Calculated properties

We ran PET-MAD-S 1.6 (machine-learned potential) on S₄ScY₄(100) surface (I4/m, No. 87) (8.4 Å thick film) and found that its surface formation energy is 1.1 J m⁻².
We ran PET-MAD-S 1.6 (machine-learned potential) on GePt₂Sr(10-10) surface (P6₃/mmc, No. 194) (3.8 Å thick film) and found that its surface formation energy is 1.5 J m⁻².
We ran PBEsol on the (010) surface of Ag2CdSiS3Se (Cm) (11.7 Å film) and found that its surface formation energy is 0.4 J m⁻².
When MnPd₄(001) surface (I4/m, No. 87) (5.9 Å thick film) is calculated with PBEsol+SOC (remark: not the ground state), the surface formation energy is 1.9 J m⁻².
We ran r²SCAN on the (10-10) surface of Ti6Bi2P (P-62m) (18.8 Å film) and found that its surface formation energy is 1.2 J m⁻².
We ran EAM (force field) on AgAl(100) surface (C2/m, No. 12) (8.2 Å thick film) and found that its surface formation energy is 1.0 J m⁻².
When Co₂Pt₃(110) surface (I4/mmm, No. 139) (3.8 Å thick film) is calculated with r²SCAN (remark: doubtful: it includes the strain energy of another functional's geometry), the surface formation energy is 2.2 J m⁻².
We ran r²SCAN on CHf₂N(100) surface (P4/nmm, No. 129) (6.4 Å thick film) and found that its surface formation energy is 3.5 J m⁻².
When Mg₂Pd₃Pt(100) surface (Cmmm, No. 65) (4.0 Å thick film) is calculated with HSE06 (remark: doubtful: it includes the strain energy of another functional's geometry), the surface formation energy is 1.5 J m⁻².
When S₂Sc₃Te₂(010) surface (C2/m, No. 12) (9.4 Å thick film) is calculated with HSE06 (remark: doubtful: it includes the strain energy of another functional's geometry), the surface formation energy is 0.7 J m⁻².
We ran HSEsol on Co₃Ga₄Mn(110) surface (P4/mmm, No. 123) (3.9 Å thick film) (remark: doubtful: it includes the strain energy of another functional's geometry) and found that its surface formation energy is 1.1 J m⁻².
We ran r2SCAN+D4 on Ag₅BaGa₂(010) surface (Immm, No. 71) (7.5 Å thick film) and found that its surface formation energy is 0.9 J m⁻².
When Pd₂Ta(010) surface (Immm, No. 71) (5.8 Å thick film) is calculated with HSE06 (remark: doubtful: it includes the strain energy of another functional's geometry), the surface formation energy is 2.6 J m⁻².
We ran r²SCAN on the (110) surface of ZrPdIn2 (P4/mmm) (9.1 Å film) and found that its surface formation energy is 1.2 J m⁻².
When AsScSr(100) surface (P4/nmm, No. 129) (10.6 Å thick film) is calculated with PET-OMAD-S (machine-learned potential), the surface formation energy is 0.8 J m⁻².
When CuRh₃(11-20) surface (R-3m, No. 166) (6.7 Å thick film) is calculated with PBEsol, the surface formation energy is 2.7 J m⁻².
When Al₃Cu₃Ir₂(11-20) surface (P3m1, No. 156) (10.4 Å thick film) is calculated with r2SCAN+SOC (remark: doubtful: it includes the strain energy of another functional's geometry), the surface formation energy is 1.7 J m⁻².
We ran SevenNet-l3i5 (machine-learned potential) on PdTe(11-20) surface (R3m, No. 160) (5.5 Å thick film) and found that its surface formation energy is 0.3 J m⁻².
When PdZn₂Zr₂(101) surface (P4/mbm, No. 127) (10.0 Å thick film) is calculated with vdW-DF-C09 (remark: doubtful: it includes the strain energy of another functional's geometry), the surface formation energy is 2.3 J m⁻².
We ran r²SCAN on InIr₂Nb₂(101) surface (P4/mbm, No. 127) (9.6 Å thick film) and found that its surface formation energy is 2.2 J m⁻².
We ran r²SCAN on Ba₂Bi₂Mg(110) surface (Cmc2₁, No. 36) (14.4 Å thick film) and found that its surface formation energy is 0.7 J m⁻².
We ran r²SCAN on the (110) surface of Ti5Mn4Cu (P4/mmm) (8.4 Å film) (remark: doubtful) and found that its surface formation energy is 1.9 J m⁻².
When AsLaPt(110) surface (I4₁md, No. 109) (8.9 Å thick film) is calculated with PBEsol, the surface formation energy is 1.1 J m⁻².
When the (010) surface of MnCoB2 (Pmc21) (7.9 Å film) is calculated with HSE06 (remark: doubtful: it includes the strain energy of another functional's geometry), the surface formation energy is 1.2 J m⁻².